Computed values

monoclinic NiAl₇ in C2/m, -0.75% biaxial strain parallel to (001)
functional: MACE-MPA-0 (machine-learned potential)
strain energy Es: 0.611 meV per atom
average of the two in-plane principal stresses (tension taken as positive): -0.861 GPa

Li3Pb in Fm-3m
functional: r2SCAN
bulk elastic modulus: 27 GPa

tetragonal NiZn₄ in I4/mmm
functional: PET-OMat-S (machine-learned potential)
remark: doubtful: the cell is unstable against strain in DFT
elastic stiffness coefficient c11: 64.34 GPa
elastic stiffness coefficient c12: 58.20 GPa
elastic stiffness coefficient c13: 56.58 GPa
elastic stiffness coefficient c33: 121.7 GPa
elastic stiffness coefficient c44: -14.41 GPa

tetragonal Ni₃Fe in I4/mmm
functional: MACE-MPA-0 (machine-learned potential)
E − E(R3̄m): -68.47 meV per atom

GaAlAsSb in P3m1
functional: PET-MAD-S 1.6 (machine-learned potential)
lowest optical-branch frequency at the BZ center (negative for an imaginary mode): 56.93 cm⁻¹

rhombohedral ordered Mg₀.₅Zn₀.₅O in R3m, pressure: 4 GPa
functional: PBEsol
remark: without LO-TO splitting
highest-frequency Γ mode without LO–TO splitting: 564 cm⁻¹

vacancy-ordered double perovskite K₂SeBr₆
functional: HSE06@PBE
computed E_gap: 2.5 eV

cubic MoZn₃ in Pm3̄m, at the lattice parameters of TiZn₃
functional: PBE
mean density of states in a window of roughly ±0.2 eV centred on EF: 0.270 states/eV per atom
Voigt–Reuss–Hill shear modulus: 65.68 GPa
Hill Young's modulus EH: 164.4 GPa
elastic stiffness coefficient c11: 175.6 GPa
elastic stiffness coefficient c12: 77.73 GPa
elastic stiffness coefficient c44: 80.00 GPa